Calculated properties

Calculations on AlSc2N3 in P-3m1 with DFT-PBEsol yield a heat of formation of -1.8 eV atom⁻¹.